Calculated properties

2H-TaSe2 (P63/mmc) by SCAN+rVV10 => average DOS within approximately ±0.4 eV of the Fermi level 0.651 states/eV per atom
B3 Os2 (P6_3/mmc) by HSE06 => calculated band gap Eg 0.00 eV
Rh1 Ta4 (I4/m), (110) slab, 5.0 Å thick layer by PBEsol => surface energy σ 3.51 J/m2
ordered TiTa1.5Nb0.5Mo5 (Pmmm) by MACE-MPA-0 (machine-learned potential) => average volume per atom 16.4 Å3/atom